DFT results

r2SCAN+rVV10 run on beta-TeO2 in Pbca finished: crystal density = 5.79 g cm⁻³, signed distance to the hull of all other phases (positive above) = 6 meV/atom, cohesion energy = 3.83 eV per atom; vs experiment: density = 5.87 g/cm³ (β); TeO2 (P41212): cohesive energy = 3.57 eV per atom (heats of formation)